Calculated properties

formula	system	theory	calculated widest gap near the Fermi level [eV]	calculated gap between filled and empty levels [eV]
rutile-type VF2	point defect v_F⁰, 24-site supercell	PBE	0.287	0.000